First-principles data

compound  space group  theory  crystal density [g/cc]  signed distance to the hull of all other phases (positive above) [meV per atom]  atomisation energy per atom [eV per atom]
Ta2Ir2InSb  I-42d  r2SCAN meta-GGA  13.74  -40  6.38